Calculated properties

Compound, Symmetry, System, Theory, Remark, Substitution energy E_sub [eV]
Cu3SbSe4, I-42m, "P substituting for Sb, 1 in 4", PET-OMAD-S (machine-learned potential), -, 0.24
Bi2Al4O9, Pbam, "As substituting for O (site 3 of 4), 1 in 18", DFT (LDA), doubtful: it includes the strain energy of another functional's geometry, 8.23
2H-niobium disulphide, -, "Li_Nb defect, 1 out of 8", MACE-MPA-0 (machine-learned potential), doubtful: it includes the strain energy of another functional's geometry, 3.24
SbGaS₂Te, Cc, "Bi_Te defect, 1 out of 6", DFT (LDA), doubtful: it includes the strain energy of another functional's geometry, 0.84
Sr₂PdZnAl₆, R3̄, "Si_Al defect, 1 out of 24", AM05, doubtful: it includes the strain energy of another functional's geometry, 0.21
Mo₁₂PtGe₃, Pmmm, "As_Ge defect (site 2 of 2), 1 out of 6", DFT-PBEsol, -, 0.38
NiAs-type aluminum arsenide, -, "Mg_Al defect, 1 out of 18", DFT-HSE06, doubtful: it includes the strain energy of another functional's geometry, -0.04
Cd2HgSeTe2, C2, "P substituting for Te, 1 in 8", DFT-PBEsol, -, 1.15
Ba₃Hf₂BiO₉, P3̄, "Y_Ba defect (site 2 of 2), 1 out of 9", DFT-r2SCAN, -, -1.06
Nb₃Ir, Pm3̄n, "Si_Ir defect, 1 out of 8", DFT-r2SCAN, -, 0.38
Mg₃Si₂, P4/mbm, "Al_Si defect, 1 out of 16", r²SCAN+SOC, doubtful: it includes the strain energy of another functional's geometry, 0.42
Sr₂Rh₄InAs₃, C222, "Ru_Rh defect (site 2 of 3), 1 out of 12", MACE-MPA-0 (machine-learned potential), -, 0.36
Cd₄Zn₃S₇, Imm2, "As_S defect (site 4 of 7), 1 out of 14", GAM, doubtful: it includes the strain energy of another functional's geometry, 2.45
SrO₂ (strontium peroxide), Cmcm, "Sc_Sr defect, 1 out of 16", rev-vdW-DF2, doubtful: it includes the strain energy of another functional's geometry, -1.37
TiSnPt₂S₈, P2/m, "Nb_Pt defect (site 1 of 2), 1 out of 4", LAK, doubtful: it includes the strain energy of another functional's geometry, -1.38
MgSc₂SnO₆, R3, "Ag_Mg defect, 1 out of 4", DFT-HSE06, doubtful: it includes the strain energy of another functional's geometry, 6.92